| Formula | Symmetry | Case | Theory | E_vac − E_CBM [eV] |
|---|---|---|---|---|
| Nb₃InLiCl₉ | P1̄ | (001) surface, In-terminated, with Cl beneath, from the bulk band edges | HSE06 | 3.79 |
| Na₂CaP₂S₆·8H₂O | C2/c | (101̄) surface, terminated by 4 H, with S beneath, from the bulk band edges | r²SCAN+rVV10 | 2.01 |
| MgCaSiO₄ olivine | - | (100) surface, Ca-terminated, with 2 O beneath, from the bulk band edges | r2SCAN | -1.28 |
| Ti₃SrBa₂O₉ | Cmm2 | (010) surface, terminated by a half-occupied layer of O, with BaTiO, 2 O and SrTiO beneath, from the bulk band edges | HSE06 | 3.30 |
| Cs2GaH3P4O14 | P21/c | (001) surface, ending in O over H, from the bulk band edges | HSE06 | -0.16 |
| MgGeP₂O₈ | C2/m | (001) surface, terminated by a half-occupied layer of Ge, with O beneath, from the bulk band edges | r2SCAN | 1.97 |
| β-AlF₃ | - | (001) surface, terminated by a half-occupied layer of F, with F and Al beneath, from the bulk band edges | HSE06 | 2.99 |
| Al4SnO7 | Pmn21 | (100) surface, ending in AlO over O, from the bulk band edges | r2SCAN | 2.55 |
| Sr7Hf(BO3)6 | R-3 | (10-11) surface, ending in Sr over O, from the bulk band edges | HSE06 | -0.40 |
| Ga2SiSe | I-42d | (110) surface, ending in Ga over SiSe, from the bulk band edges | r2SCAN | 3.84 |
| sillenite-type Bi₁₂SiO₂₀ | - | (100) surface, terminated by 2 O, with Bi₂O₂ beneath, from the bulk band edges | HSE06 | 2.81 |
| NaBr·2H₂O | P2₁/c | (001) surface, Na-terminated, with H beneath, from the bulk band edges | HSE06 | 2.01 |
| In₂SbP | I4̄2d | (101) surface, terminated by a half-occupied layer of Sb, with In beneath, from the bulk band edges | r²SCAN+rVV10 | 4.18 |
| NbBa₂Li₃N₄ | C2/c | (001) surface, Li-terminated, with BaN beneath, from the bulk band edges | r2SCAN | 0.24 |
| 6H hexagonal perovskite MoCr₂Ba₃O₉ | - | (101̄2) surface, terminated by a half-occupied layer of Ba, with BaO₂ beneath, from the bulk band edges | HSE06 | 1.66 |
| Y2VO4(PO4) | I-4m2 | (110) surface, ending in 2 O over YV, from the bulk band edges | r2SCAN | 4.66 |